Relaxed structures from a DFT study of the etch step (*O)SiCl3 + HCl(g) + H2O(g) → *OH + H2O(g) + SiCl4(g) (HCl breaking the last Si-O back bond, with H2O as the proton's relay; once the site has reacted with 2 HCl) on α-cristobalite SiO2(101) with 4.9 Cl per nm²

They can include metastable forms, forms that only their symmetry keeps from distorting, and reference structures, such as a clean host or a free molecule. Many lattices were held, and may come from another functional. Learned potentials proposed many of the starting structures, and made any amorphous part.

A slab (11 Cl, 13 H, 57 O and 32 Si atoms), relaxed in r2SCAN+rVV10 with the first 40 atoms held:
113
Lattice="12.8567 0 0 -2.0524 12.6918 0 0 0 25" pbc="T T F"
H 7.08 2.814 6
H 3.353 5.987 6
H -0.375 9.16 6
H 8.755 12.333 6
H 1.73 0.184 6.474
H 10.859 3.357 6.474
H 7.132 6.53 6.474
H 3.405 9.703 6.474
O 5.86 1.102 7.332
O 2.133 4.275 7.332
O 11.262 7.448 7.332
O 7.535 10.621 7.332
Si 6.589 2.542 7.355
Si 2.862 5.715 7.355
Si -0.866 8.888 7.355
Si 8.264 12.061 7.355
Si 2.254 0.295 7.843
O 9.267 0.518 7.774
Si 11.383 3.467 7.843
O 5.539 3.691 7.774
Si 7.656 6.64 7.843
O 1.812 6.864 7.774
Si 3.929 9.813 7.843
O 10.941 10.037 7.774
O 0 2.816 7.898
O 9.129 5.989 7.898
O 5.402 9.162 7.898
O 1.675 12.335 7.898
Si 5.232 0.017 8.345
O 2.383 1.84 8.29
Si 1.505 3.19 8.345
O 11.512 5.013 8.29
Si 10.634 6.363 8.345
O 7.785 8.186 8.29
Si 6.907 9.536 8.345
O 4.058 11.358 8.29
O 7.806 2.577 8.414
O 4.078 5.75 8.414
O 0.351 8.923 8.414
O 9.481 12.096 8.414
Si 5.376 4.891 8.842
Si 1.65 8.065 8.84
Si 10.781 11.239 8.843
Si 9.099 1.713 8.857
O 10.407 2.669 8.871
O 6.682 5.845 8.87
O 2.954 9.019 8.867
O -0.774 12.196 8.867
O 5.246 0.662 9.82
O 1.549 3.858 9.818
O 10.68 7.014 9.824
O 6.939 10.175 9.83
O 5.177 4.281 10.326
O 1.448 7.454 10.318
O 10.594 10.645 10.331
O 8.898 1.125 10.359
Si 4.749 0.408 11.336
O 0.393 2.099 11.312
Si 1.066 3.568 11.329
O 9.452 5.278 11.303
Si 10.176 6.727 11.328
O 5.825 8.32 11.305
Si 6.424 9.828 11.317
O 2.011 11.634 11.382
O 11.1 0.654 11.747
O 3.626 1.504 11.747
O 5.261 10.891 11.696
Si 9.616 1.279 11.8
O 7.328 3.77 11.799
Si 5.837 4.392 11.793
O -0.01 4.678 11.794
O 3.598 6.952 11.776
Si 2.121 7.61 11.778
O 9.122 7.863 11.775
O -0.13 10.138 11.829
Si -1.608 10.791 11.803
H 6.814 0.238 12.144
O 9.723 2.837 12.224
O 2.272 9.164 12.185
O -1.455 12.341 12.237
Si 12.584 1.001 12.284
Si 8.816 4.165 12.278
O 5.956 5.923 12.285
Si 5.092 7.28 12.291
Si 1.37 10.495 12.32
O 5.964 0.641 12.366
O 2.312 3.656 12.352
O 11.418 6.773 12.357
O 7.656 9.936 12.364
H 4.94 10.839 12.609
Si 3.539 2.712 12.814
O 4.906 3.585 12.838
Si -0.152 5.918 12.83
O 1.172 6.837 12.823
Si 8.956 9.09 12.821
O 10.274 10.019 12.826
O 8.754 0.469 12.915
Cl 12.528 1.749 14.158
Cl 8.794 4.926 14.157
Cl 5.025 8.028 14.172
Cl 1.359 11.091 14.251
Si 8.697 0.128 14.499
Cl 3.26 2.048 14.689
Cl -0.423 5.281 14.719
Cl 8.707 8.394 14.695
H 5.458 3.9 14.814
Cl 5.076 11.58 14.847
Cl 8.334 11.89 15.09
Cl 8.439 1.809 15.568
H 6.547 4.612 15.622
O 5.658 4.246 15.694
H 5.5 2.964 16.857
Cl 5.378 1.975 17.717

A slab (11 Cl, 13 H, 57 O and 32 Si atoms), relaxed in r2SCAN+rVV10 with the first 40 atoms held:
113
Lattice="12.8567 0 0 -2.0524 12.6918 0 0 0 25" pbc="T T F"
H 7.08 2.814 6
H 3.353 5.987 6
H -0.375 9.16 6
H 8.755 12.333 6
H 1.73 0.184 6.474
H 10.859 3.357 6.474
H 7.132 6.53 6.474
H 3.405 9.703 6.474
O 5.86 1.102 7.332
O 2.133 4.275 7.332
O 11.262 7.448 7.332
O 7.535 10.621 7.332
Si 6.589 2.542 7.355
Si 2.862 5.715 7.355
Si -0.866 8.888 7.355
Si 8.264 12.061 7.355
Si 2.254 0.295 7.843
O 9.267 0.518 7.774
Si 11.383 3.467 7.843
O 5.539 3.691 7.774
Si 7.656 6.64 7.843
O 1.812 6.864 7.774
Si 3.929 9.813 7.843
O 10.941 10.037 7.774
O 0 2.816 7.898
O 9.129 5.989 7.898
O 5.402 9.162 7.898
O 1.675 12.335 7.898
Si 5.232 0.017 8.345
O 2.383 1.84 8.29
Si 1.505 3.19 8.345
O 11.512 5.013 8.29
Si 10.634 6.363 8.345
O 7.785 8.186 8.29
Si 6.907 9.536 8.345
O 4.058 11.358 8.29
O 7.806 2.577 8.414
O 4.078 5.75 8.414
O 0.351 8.923 8.414
O 9.481 12.096 8.414
Si 5.374 4.894 8.834
Si 1.649 8.066 8.84
Si 10.78 11.241 8.84
Si 9.098 1.7 8.89
O 10.404 2.665 8.869
O 6.682 5.842 8.873
O 2.952 9.022 8.868
O -0.771 12.195 8.866
O 5.241 0.67 9.823
O 1.553 3.888 9.803
O 10.689 7.026 9.816
O 6.949 10.193 9.815
O 5.149 4.282 10.319
O 1.449 7.459 10.32
O 10.599 10.646 10.324
O 8.902 1.121 10.408
O 9.488 5.224 11.231
Si 4.812 0.398 11.346
O 0.545 2.027 11.261
Si 1.096 3.541 11.308
Si 10.185 6.684 11.308
O 5.791 8.378 11.287
Si 6.468 9.856 11.314
O 2.137 11.613 11.443
O 11.161 0.742 11.667
O 7.323 3.771 11.746
O 5.364 10.957 11.746
Si 5.857 4.44 11.753
O -0.009 4.595 11.827
O 3.606 6.943 11.768
Si 2.121 7.584 11.782
O 9.098 7.765 11.793
O -0.065 10.179 11.756
Si -1.578 10.756 11.785
Si 9.637 1.244 11.877
O 3.739 1.488 11.864
H 6.915 0.086 12.065
O 9.704 2.829 12.247
Si 8.821 4.159 12.235
O 5.979 5.966 12.226
O 2.271 9.127 12.234
O 6.136 0.638 12.283
Si 12.635 0.998 12.254
O 2.378 3.689 12.292
O 11.434 6.719 12.328
Si 5.095 7.316 12.271
O 7.729 9.888 12.321
Si 1.408 10.482 12.336
O -1.473 12.293 12.276
H 5.247 11.011 12.722
Si 3.568 2.768 12.833
Si -0.151 5.864 12.829
O 1.183 6.771 12.807
Si 9 9.022 12.814
O 10.389 9.845 12.765
O 4.964 3.618 12.85
O 8.912 0.438 13.072
H 6.37 1.368 13.548
Cl -0.193 1.895 14.067
H 6.038 2.862 14.069
Cl 8.681 5.006 14.072
Cl 5.04 8.022 14.163
Cl 1.33 11.099 14.259
O 6.418 2.006 14.373
Cl 8.947 11.82 14.441
H 7.371 2.111 14.709
Cl 3.247 2.197 14.734
Cl -0.448 5.289 14.733
Cl 8.727 8.383 14.702
Cl 5.237 11.593 14.668
Si 7.09 12.65 14.766
Cl 9.143 2.018 15.359
Cl 7.18 12.088 16.859

A slab (11 Cl, 13 H, 57 O and 32 Si atoms), relaxed in r2SCAN+rVV10 with the first 40 atoms held:
113
Lattice="12.8567 0 0 -2.0524 12.6918 0 0 0 25" pbc="T T F"
H 7.08 2.814 6
H 3.353 5.987 6
H -0.375 9.16 6
H 8.755 12.333 6
H 1.73 0.184 6.474
H 10.859 3.357 6.474
H 7.132 6.53 6.474
H 3.405 9.703 6.474
O 5.86 1.102 7.332
O 2.133 4.275 7.332
O 11.262 7.448 7.332
O 7.535 10.621 7.332
Si 6.589 2.542 7.355
Si 2.862 5.715 7.355
Si -0.866 8.888 7.355
Si 8.264 12.061 7.355
Si 2.254 0.295 7.843
O 9.267 0.518 7.774
Si 11.383 3.467 7.843
O 5.539 3.691 7.774
Si 7.656 6.64 7.843
O 1.812 6.864 7.774
Si 3.929 9.813 7.843
O 10.941 10.037 7.774
O 0 2.816 7.898
O 9.129 5.989 7.898
O 5.402 9.162 7.898
O 1.675 12.335 7.898
Si 5.232 0.017 8.345
O 2.383 1.84 8.29
Si 1.505 3.19 8.345
O 11.512 5.013 8.29
Si 10.634 6.363 8.345
O 7.785 8.186 8.29
Si 6.907 9.536 8.345
O 4.058 11.358 8.29
O 7.806 2.577 8.414
O 4.078 5.75 8.414
O 0.351 8.923 8.414
O 9.481 12.096 8.414
Si 5.377 4.895 8.834
Si 1.649 8.066 8.839
Si 10.78 11.241 8.839
Si 9.096 1.7 8.891
O 10.405 2.663 8.87
O 6.682 5.846 8.869
O 2.952 9.024 8.868
O -0.77 12.195 8.867
O 5.238 0.66 9.829
O 1.554 3.869 9.815
O 10.678 7.015 9.821
O 6.949 10.196 9.814
O 5.165 4.279 10.31
O 1.446 7.459 10.317
O 10.598 10.64 10.32
O 8.886 1.124 10.409
O 0.453 2.023 11.225
O 9.454 5.219 11.238
Si 4.792 0.409 11.349
Si 1.037 3.525 11.302
Si 10.156 6.676 11.309
O 5.751 8.395 11.271
Si 6.446 9.862 11.306
O 2.13 11.621 11.472
O 11.114 0.705 11.7
O 5.346 10.977 11.723
O 3.708 1.497 11.846
O 7.297 3.759 11.785
Si 5.836 4.444 11.766
O -0.058 4.603 11.794
O 3.592 6.932 11.778
Si 2.11 7.577 11.783
O 9.074 7.77 11.781
O -0.078 10.181 11.774
Si -1.593 10.753 11.786
Si 9.601 1.243 11.886
H 6.896 0.132 12.111
Si 12.596 0.987 12.247
O 5.994 5.985 12.196
O 2.259 9.122 12.236
O 6.104 0.676 12.302
O 9.684 2.824 12.257
Si 8.795 4.156 12.256
O 11.4 6.721 12.337
Si 5.088 7.315 12.26
O 7.696 9.884 12.327
Si 1.399 10.477 12.348
O -1.49 12.294 12.268
O 2.264 3.626 12.355
H 5.197 11.009 12.693
Si 3.541 2.781 12.813
O 4.856 3.696 12.808
Si -0.179 5.861 12.814
O 1.158 6.764 12.795
Si 8.975 9.021 12.808
O 10.36 9.853 12.762
O 8.856 0.445 13.081
H 6.325 1.444 13.496
Cl -0.192 1.88 14.063
Cl 8.71 5.01 14.089
Cl 5.043 8.021 14.154
O 6.429 2.084 14.33
Cl 1.32 11.076 14.28
Cl 8.896 11.818 14.454
Cl 3.316 2.142 14.738
Cl -0.452 5.268 14.718
Cl 8.716 8.38 14.698
Cl 5.166 11.594 14.656
H 7.349 2.044 14.766
Si 7.035 12.635 14.764
H 5.708 1.927 14.966
Cl 9.103 1.995 15.39
Cl 7.097 12.047 16.857

A slab (11 Cl, 13 H, 57 O and 32 Si atoms), relaxed in r2SCAN+rVV10 with the first 40 atoms held:
113
Lattice="12.8567 0 0 -2.0524 12.6918 0 0 0 25" pbc="T T F"
H 7.08 2.814 6
H 3.353 5.987 6
H -0.375 9.16 6
H 8.755 12.333 6
H 1.73 0.184 6.474
H 10.859 3.357 6.474
H 7.132 6.53 6.474
H 3.405 9.703 6.474
O 5.86 1.102 7.332
O 2.133 4.275 7.332
O 11.262 7.448 7.332
O 7.535 10.621 7.332
Si 6.589 2.542 7.355
Si 2.862 5.715 7.355
Si -0.866 8.888 7.355
Si 8.264 12.061 7.355
Si 2.254 0.295 7.843
O 9.267 0.518 7.774
Si 11.383 3.467 7.843
O 5.539 3.691 7.774
Si 7.656 6.64 7.843
O 1.812 6.864 7.774
Si 3.929 9.813 7.843
O 10.941 10.037 7.774
O 0 2.816 7.898
O 9.129 5.989 7.898
O 5.402 9.162 7.898
O 1.675 12.335 7.898
Si 5.232 0.017 8.345
O 2.383 1.84 8.29
Si 1.505 3.19 8.345
O 11.512 5.013 8.29
Si 10.634 6.363 8.345
O 7.785 8.186 8.29
Si 6.907 9.536 8.345
O 4.058 11.358 8.29
O 7.806 2.577 8.414
O 4.078 5.75 8.414
O 0.351 8.923 8.414
O 9.481 12.096 8.414
Si 5.377 4.893 8.839
Si 1.649 8.065 8.839
Si 10.777 11.237 8.843
Si 9.103 1.716 8.851
O 10.408 2.675 8.866
O 6.68 5.849 8.868
O 2.953 9.02 8.868
O -0.776 12.195 8.868
O 5.241 0.647 9.835
O 1.553 3.846 9.824
O 10.682 7.003 9.83
O 6.941 10.147 9.841
O 8.917 1.122 10.34
O 5.181 4.283 10.319
O 1.444 7.448 10.315
O 10.576 10.626 10.324
Si 4.644 0.394 11.314
Si 1.086 3.604 11.346
Si 10.19 6.728 11.341
O 1.804 11.669 11.276
O 0.442 2.129 11.408
O 9.477 5.283 11.356
O 5.639 8.515 11.397
Si 6.435 9.921 11.362
O 11.142 0.668 11.661
O 3.654 1.606 11.717
Si 9.647 1.28 11.777
O 7.345 3.81 11.772
Si 5.87 4.459 11.77
O 0.013 4.73 11.776
O 3.576 6.95 11.801
Si 2.114 7.635 11.772
O 9.14 7.868 11.785
O -0.176 10.052 11.828
Si -1.623 10.769 11.792
O 5.496 11.137 11.863
O 2.28 9.206 12.123
O 9.744 2.837 12.205
O 5.998 6.023 12.156
O -1.421 12.325 12.185
Si 12.598 0.973 12.277
Si 8.828 4.155 12.307
Si 5.061 7.325 12.309
Si 1.316 10.491 12.262
H 6.055 11.842 12.306
H 4.329 12.276 12.336
O 2.335 3.741 12.365
O 11.428 6.803 12.373
O 7.692 9.923 12.377
O 5.795 0.362 12.452
Si 3.58 2.811 12.794
O 4.937 3.678 12.83
Si -0.14 5.95 12.831
O 1.161 6.902 12.844
Si 8.976 9.081 12.84
O 8.848 0.432 12.896
O 10.271 10.041 12.856
H 8.268 0.954 13.534
H 6.415 1.42 13.877
Cl 12.465 1.561 14.21
Cl 8.775 4.821 14.215
Cl 1.339 11.112 14.189
O 7.198 1.828 14.29
Cl 5.009 7.873 14.256
Cl 3.311 2.086 14.661
Cl -0.391 5.251 14.704
Cl 8.723 8.386 14.717
H 7.097 1.739 15.245
Cl 4.964 11.234 15.309
Cl 8.172 11.928 15.787
Si 6.376 11.722 16.668
Cl 7.898 0.807 17.517
Cl 6.46 10.308 18.104

A slab (11 Cl, 13 H, 57 O and 32 Si atoms), relaxed in r2SCAN+rVV10 with the first 40 atoms held:
113
Lattice="12.8567 0 0 -2.0524 12.6918 0 0 0 25" pbc="T T F"
H 7.08 2.814 6
H 3.353 5.987 6
H -0.375 9.16 6
H 8.755 12.333 6
H 1.73 0.184 6.474
H 10.859 3.357 6.474
H 7.132 6.53 6.474
H 3.405 9.703 6.474
O 5.86 1.102 7.332
O 2.133 4.275 7.332
O 11.262 7.448 7.332
O 7.535 10.621 7.332
Si 6.589 2.542 7.355
Si 2.862 5.715 7.355
Si -0.866 8.888 7.355
Si 8.264 12.061 7.355
Si 2.254 0.295 7.843
O 9.267 0.518 7.774
Si 11.383 3.467 7.843
O 5.539 3.691 7.774
Si 7.656 6.64 7.843
O 1.812 6.864 7.774
Si 3.929 9.813 7.843
O 10.941 10.037 7.774
O 0 2.816 7.898
O 9.129 5.989 7.898
O 5.402 9.162 7.898
O 1.675 12.335 7.898
Si 5.232 0.017 8.345
O 2.383 1.84 8.29
Si 1.505 3.19 8.345
O 11.512 5.013 8.29
Si 10.634 6.363 8.345
O 7.785 8.186 8.29
Si 6.907 9.536 8.345
O 4.058 11.358 8.29
O 7.806 2.577 8.414
O 4.078 5.75 8.414
O 0.351 8.923 8.414
O 9.481 12.096 8.414
Si 5.374 4.893 8.84
Si 1.65 8.066 8.84
Si 10.782 11.24 8.844
Si 9.097 1.709 8.86
O 10.404 2.669 8.872
O 6.684 5.84 8.871
O 2.954 9.019 8.867
O -0.775 12.2 8.867
O 5.25 0.662 9.827
O 1.535 3.903 9.795
O 10.684 6.991 9.829
O 6.965 10.169 9.827
O 5.155 4.287 10.325
O 1.446 7.456 10.317
O 10.613 10.653 10.336
O 8.9 1.109 10.363
O 0.502 2.102 11.305
Si 1.074 3.612 11.306
Si 10.162 6.739 11.331
O 5.805 8.372 11.322
Si 6.4 9.883 11.319
Si 4.784 0.419 11.354
O 9.438 5.293 11.372
O 2.006 11.667 11.397
O 11.166 0.719 11.636
O 9.102 7.89 11.713
O 5.177 10.83 11.704
Si 9.66 1.275 11.779
O 3.689 1.545 11.787
O 7.309 3.771 11.771
Si 5.835 4.432 11.779
O -0.033 4.68 11.795
O 3.597 6.96 11.774
Si 2.12 7.618 11.777
Si -1.595 10.788 11.812
O -0.111 10.156 11.855
H 5.163 11.76 11.979
Si 12.627 1.022 12.247
O 9.702 2.829 12.219
O 5.97 5.964 12.245
O 2.269 9.168 12.188
O 6.102 0.521 12.279
O 2.349 3.756 12.287
Si 8.788 4.15 12.295
Si 5.087 7.315 12.292
O 7.66 9.987 12.347
Si 1.395 10.512 12.335
O -1.454 12.339 12.262
O 11.407 6.799 12.357
Si 3.53 2.792 12.795
Si -0.168 5.933 12.822
O 1.166 6.835 12.816
Si 8.939 9.099 12.779
O 10.289 9.985 12.813
O 4.918 3.634 12.857
O 8.948 0.412 12.962
H 6.132 0.963 13.156
Cl 12.502 1.817 14.103
Cl 8.666 4.785 14.216
Cl 5.002 7.987 14.197
Cl 1.421 11.124 14.264
H 5.888 2.782 14.379
Si 7.046 12.66 14.51
O 6.266 1.923 14.624
Cl 8.672 8.302 14.616
Cl 3.124 2.175 14.669
Cl -0.453 5.298 14.712
Cl 8.756 11.684 14.918
H 7.144 2.111 14.993
Cl 5.459 11.533 14.998
Cl 9.159 1.627 15.707
H 5.445 1.075 16.134
Cl 5.071 0.515 17.242

A slab (11 Cl, 13 H, 57 O and 32 Si atoms), relaxed in r2SCAN+rVV10 with the first 40 atoms held:
113
Lattice="12.8567 0 0 -2.0524 12.6918 0 0 0 25" pbc="T T F"
H 7.08 2.814 6
H 3.353 5.987 6
H -0.375 9.16 6
H 8.755 12.333 6
H 1.73 0.184 6.474
H 10.859 3.357 6.474
H 7.132 6.53 6.474
H 3.405 9.703 6.474
O 5.86 1.102 7.332
O 2.133 4.275 7.332
O 11.262 7.448 7.332
O 7.535 10.621 7.332
Si 6.589 2.542 7.355
Si 2.862 5.715 7.355
Si -0.866 8.888 7.355
Si 8.264 12.061 7.355
Si 2.254 0.295 7.843
O 9.267 0.518 7.774
Si 11.383 3.467 7.843
O 5.539 3.691 7.774
Si 7.656 6.64 7.843
O 1.812 6.864 7.774
Si 3.929 9.813 7.843
O 10.941 10.037 7.774
O 0 2.816 7.898
O 9.129 5.989 7.898
O 5.402 9.162 7.898
O 1.675 12.335 7.898
Si 5.232 0.017 8.345
O 2.383 1.84 8.29
Si 1.505 3.19 8.345
O 11.512 5.013 8.29
Si 10.634 6.363 8.345
O 7.785 8.186 8.29
Si 6.907 9.536 8.345
O 4.058 11.358 8.29
O 7.806 2.577 8.414
O 4.078 5.75 8.414
O 0.351 8.923 8.414
O 9.481 12.096 8.414
Si 5.376 4.892 8.842
Si 1.65 8.066 8.84
Si 10.781 11.239 8.844
Si 9.1 1.713 8.857
O 10.406 2.669 8.87
O 6.682 5.845 8.869
O 2.955 9.018 8.867
O -0.774 12.196 8.867
O 5.246 0.662 9.821
O 1.55 3.86 9.818
O 10.682 7.013 9.825
O 6.94 10.172 9.83
O 5.175 4.283 10.326
O 1.446 7.454 10.317
O 10.594 10.644 10.33
O 8.901 1.125 10.36
Si 4.748 0.405 11.336
O 0.389 2.1 11.306
Si 1.063 3.568 11.327
O 9.447 5.284 11.307
Si 10.176 6.73 11.328
O 5.826 8.319 11.309
Si 6.423 9.828 11.317
O 2.008 11.631 11.378
O 3.623 1.5 11.748
O 5.259 10.892 11.688
O 11.099 0.656 11.759
Si 9.615 1.283 11.801
O 7.326 3.771 11.798
Si 5.835 4.393 11.793
O -0.012 4.678 11.794
O 3.598 6.952 11.77
Si 2.12 7.61 11.776
O 9.124 7.87 11.772
O -0.132 10.135 11.828
Si -1.608 10.791 11.802
H 6.815 0.246 12.143
O 9.723 2.841 12.223
O 2.271 9.163 12.186
O -1.453 12.342 12.231
Si 12.588 1.002 12.284
Si 8.813 4.168 12.278
O 5.953 5.922 12.29
Si 5.089 7.279 12.293
Si 1.368 10.494 12.318
O 5.96 0.636 12.369
O 2.31 3.654 12.351
O 11.418 6.774 12.356
O 7.654 9.939 12.365
H 4.929 10.841 12.598
Si 3.537 2.71 12.814
O 4.904 3.584 12.835
Si -0.153 5.917 12.83
O 1.172 6.835 12.822
Si 8.955 9.093 12.821
O 10.273 10.023 12.828
O 8.747 0.475 12.914
Cl 12.55 1.756 14.157
Cl 8.789 4.92 14.162
Cl 5.008 8.028 14.172
Cl 1.359 11.094 14.247
Si 8.703 0.124 14.497
Cl 3.266 2.055 14.692
Cl -0.424 5.282 14.719
Cl 8.702 8.389 14.692
H 5.43 3.966 14.801
Cl 5.089 11.567 14.844
Cl 8.349 11.894 15.073
Cl 8.446 1.799 15.577
H 6.53 4.691 15.581
O 5.633 4.348 15.666
H 5.505 3.075 16.841
Cl 5.408 2.081 17.7

A slab (11 Cl, 13 H, 57 O and 32 Si atoms), relaxed in r2SCAN+rVV10 with the first 40 atoms held:
113
Lattice="12.8567 0 0 -2.0524 12.6918 0 0 0 25" pbc="T T F"
H 7.08 2.814 6
H 3.353 5.987 6
H -0.375 9.16 6
H 8.755 12.333 6
H 1.73 0.184 6.474
H 10.859 3.357 6.474
H 7.132 6.53 6.474
H 3.405 9.703 6.474
O 5.86 1.102 7.332
O 2.133 4.275 7.332
O 11.262 7.448 7.332
O 7.535 10.621 7.332
Si 6.589 2.542 7.355
Si 2.862 5.715 7.355
Si -0.866 8.888 7.355
Si 8.264 12.061 7.355
Si 2.254 0.295 7.843
O 9.267 0.518 7.774
Si 11.383 3.467 7.843
O 5.539 3.691 7.774
Si 7.656 6.64 7.843
O 1.812 6.864 7.774
Si 3.929 9.813 7.843
O 10.941 10.037 7.774
O 0 2.816 7.898
O 9.129 5.989 7.898
O 5.402 9.162 7.898
O 1.675 12.335 7.898
Si 5.232 0.017 8.345
O 2.383 1.84 8.29
Si 1.505 3.19 8.345
O 11.512 5.013 8.29
Si 10.634 6.363 8.345
O 7.785 8.186 8.29
Si 6.907 9.536 8.345
O 4.058 11.358 8.29
O 7.806 2.577 8.414
O 4.078 5.75 8.414
O 0.351 8.923 8.414
O 9.481 12.096 8.414
Si 5.376 4.891 8.843
Si 1.649 8.065 8.839
Si 10.781 11.239 8.843
Si 9.1 1.714 8.855
O 10.408 2.668 8.871
O 6.682 5.846 8.868
O 2.954 9.018 8.868
O -0.774 12.196 8.868
O 5.239 0.66 9.823
O 1.553 3.851 9.823
O 10.68 7.011 9.825
O 6.942 10.174 9.83
O 5.176 4.281 10.323
O 1.442 7.451 10.315
O 10.589 10.645 10.33
O 8.902 1.123 10.357
Si 4.743 0.389 11.338
O 0.39 2.084 11.3
Si 1.071 3.552 11.332
O 9.466 5.262 11.305
Si 10.179 6.715 11.329
O 5.824 8.308 11.29
Si 6.423 9.815 11.312
O 2.003 11.612 11.362
O 5.256 10.874 11.689
O 11.094 0.648 11.768
Si 9.608 1.277 11.802
O 3.618 1.472 11.775
O 7.334 3.763 11.775
Si 5.84 4.38 11.793
O -0.009 4.657 11.803
O 3.598 6.94 11.76
Si 2.121 7.596 11.773
O 9.122 7.847 11.78
O -0.138 10.122 11.824
Si -1.615 10.777 11.802
H 6.81 0.201 12.13
O 9.718 2.827 12.243
O 2.267 9.149 12.189
O -1.46 12.327 12.245
Si 12.586 0.99 12.275
Si 8.811 4.162 12.285
O 5.958 5.914 12.278
Si 5.093 7.266 12.276
Si 1.364 10.48 12.307
O 5.96 0.594 12.369
O 2.308 3.626 12.365
O 11.427 6.765 12.352
O 7.652 9.92 12.362
H 4.908 10.801 12.59
Si 3.554 2.701 12.825
O 4.91 3.567 12.818
Si -0.15 5.904 12.829
O 1.178 6.817 12.821
Si 8.951 9.074 12.824
O 10.269 10.004 12.826
O 8.738 0.452 12.902
Cl 12.569 1.766 14.151
Cl 8.755 4.922 14.154
Cl 5.009 8.031 14.151
Cl 1.355 11.089 14.237
Si 8.702 0.1 14.483
Cl 3.281 2.053 14.713
Cl -0.428 5.279 14.724
Cl 8.696 8.387 14.7
Cl 5.11 11.536 14.862
Cl 8.374 11.902 15.034
Cl 8.431 1.798 15.539
H 10.891 1.854 16.619
H 12.044 1.163 17.347
O 11.214 1.628 17.5
H 10.041 0.491 18.127
Cl 7.088 12.304 18.512

A slab (11 Cl, 13 H, 57 O and 32 Si atoms), relaxed in r2SCAN+rVV10 with the first 40 atoms held:
113
Lattice="12.8567 0 0 -2.0524 12.6918 0 0 0 25" pbc="T T F"
H 7.08 2.814 6
H 3.353 5.987 6
H -0.375 9.16 6
H 8.755 12.333 6
H 1.73 0.184 6.474
H 10.859 3.357 6.474
H 7.132 6.53 6.474
H 3.405 9.703 6.474
O 5.86 1.102 7.332
O 2.133 4.275 7.332
O 11.262 7.448 7.332
O 7.535 10.621 7.332
Si 6.589 2.542 7.355
Si 2.862 5.715 7.355
Si -0.866 8.888 7.355
Si 8.264 12.061 7.355
Si 2.254 0.295 7.843
O 9.267 0.518 7.774
Si 11.383 3.467 7.843
O 5.539 3.691 7.774
Si 7.656 6.64 7.843
O 1.812 6.864 7.774
Si 3.929 9.813 7.843
O 10.941 10.037 7.774
O 0 2.816 7.898
O 9.129 5.989 7.898
O 5.402 9.162 7.898
O 1.675 12.335 7.898
Si 5.232 0.017 8.345
O 2.383 1.84 8.29
Si 1.505 3.19 8.345
O 11.512 5.013 8.29
Si 10.634 6.363 8.345
O 7.785 8.186 8.29
Si 6.907 9.536 8.345
O 4.058 11.358 8.29
O 7.806 2.577 8.414
O 4.078 5.75 8.414
O 0.351 8.923 8.414
O 9.481 12.096 8.414
Si 5.376 4.892 8.843
Si 1.649 8.065 8.839
Si 10.78 11.239 8.843
Si 9.1 1.714 8.855
O 10.407 2.669 8.871
O 6.682 5.846 8.869
O 2.954 9.019 8.868
O -0.774 12.195 8.868
O 5.241 0.657 9.827
O 1.554 3.86 9.819
O 10.672 7.008 9.827
O 6.948 10.168 9.83
O 5.177 4.278 10.322
O 1.44 7.453 10.315
O 10.586 10.643 10.329
O 8.904 1.123 10.358
Si 4.733 0.387 11.337
O 0.382 2.098 11.287
Si 1.062 3.564 11.325
O 9.449 5.283 11.331
Si 10.171 6.731 11.335
O 5.823 8.315 11.318
Si 6.416 9.823 11.311
O 1.986 11.615 11.357
O 5.239 10.886 11.65
O 11.098 0.65 11.767
Si 9.615 1.282 11.799
O 3.613 1.476 11.771
O 7.331 3.76 11.782
Si 5.84 4.38 11.792
O -0.013 4.674 11.794
O 3.597 6.943 11.754
Si 2.121 7.601 11.773
O 9.123 7.875 11.778
O -0.149 10.116 11.829
Si -1.619 10.788 11.801
H 6.795 0.195 12.136
O 9.721 2.834 12.234
O 2.267 9.157 12.183
O -1.449 12.341 12.223
Si 12.591 1.001 12.273
Si 8.807 4.163 12.295
O 5.957 5.914 12.277
Si 5.087 7.263 12.291
Si 1.353 10.48 12.305
O 5.942 0.576 12.386
O 2.302 3.635 12.359
O 11.423 6.781 12.354
O 7.641 9.949 12.366
H 4.831 10.775 12.52
Si 3.546 2.71 12.811
O 4.907 3.566 12.817
Si -0.154 5.917 12.826
O 1.177 6.826 12.822
Si 8.942 9.101 12.823
O 10.255 10.037 12.832
O 8.743 0.463 12.904
Cl -0.279 1.766 14.143
Cl 8.748 4.886 14.18
Cl 4.974 7.993 14.174
Cl 1.338 11.09 14.235
Si 8.675 0.082 14.473
Cl 3.259 2.064 14.705
Cl -0.433 5.283 14.716
Cl 8.677 8.408 14.696
Cl 5.174 11.394 14.799
Cl 8.371 12.001 15.109
Cl 8.207 1.724 15.555
H 4.885 0.296 15.939
O 4.812 0.024 16.862
H 3.011 11.004 17.072
Cl 3.216 9.714 17.228
H 5.493 0.524 17.325
